Simulation summary

When the gas-phase reaction Al(CH3CH(CH3)O)(CH3)2 + cyclo[NHSiH2NHSiH2] → Al(cyclo[NSiH2NHSiH2])(CH3CH(CH3)O)(CH3) + CH4 (second reactant: a molecular model of a silazane ring of two Si; surface modeled: silicon nitride) is calculated with ωB97X-D3(BJ) (remark: a structure keeps a stray imaginary mode), the 298 K reaction entropy at 1 bar is -44.0 J/(mol K) and the zero-point energy correction to the reaction enthalpy is 1.7 kJ/mol.
We ran ωB97X-D3(BJ) on the gas-phase reaction CH3C(O)OH + SiF(OSiH3)3 → HF + Si(OSiH3)3(OC(O)(CH3)) (second reactant: a molecular model of a fluoride; surface modeled: silica) and found that its 298 K reaction entropy at 1 bar is -40.0 J/(mol K) and its zero-point energy correction to the reaction enthalpy is -6.3 kJ/mol.
When the gas-phase protolysis SiH3N(CH3)2 + CH3OH → SiH3OCH3 + HN(CH3)2 is calculated with ωB97X-D3(BJ), the 298 K reaction entropy at 1 bar is 2.6 J/(mol K) and the zero-point energy correction to the reaction enthalpy is 2.8 kJ/mol.
We ran ωB97X-D3(BJ) on the gas-phase ligand exchange SiH3N(CH3)2 + SiH2I2 → SiH3I + SiH2IN(CH3)2 and found that its 298 K reaction entropy at 1 bar is -10.6 J/(mol K) and its zero-point energy correction to the reaction enthalpy is 1.0 kJ/mol.
We ran ωB97X-D3(BJ) on the bimolecular gas-phase exchange Ti(CH₃)Cl₃ + Si₂H₆ → TiH(CH₃)Cl₂ + SiH₃SiH₂Cl and found that its 298 K reaction entropy at 1 bar is 33.0 J/(mol K) and its zero-point energy correction to the reaction enthalpy is -4.0 kJ/mol.
When the gas-phase addition MoOCl4 + BCl3 → Mo(BCl2O)Cl5 is calculated with ωB97X-D3(BJ), the 298 K reaction entropy at 1 bar is -149.1 J/(mol K) and the zero-point energy correction to the reaction enthalpy is 3.5 kJ/mol.
We ran ωB97X-D3(BJ) on the gas-phase protolysis SiH3N(CH3)2 + CH3OH → SiH2(N(CH3)2)(OCH3) + H2 and found that its 298 K reaction entropy at 1 bar is -43.1 J/(mol K) and its zero-point energy correction to the reaction enthalpy is -15.4 kJ/mol.
We ran ωB97X-D3(BJ) on the gas-phase reaction SiH₂I₂ + HCOOH → SiH₂IOCHO + HI and found that its 298 K reaction entropy at 1 bar is -12.0 J/(mol K) and its zero-point energy correction to the reaction enthalpy is -11.9 kJ/mol.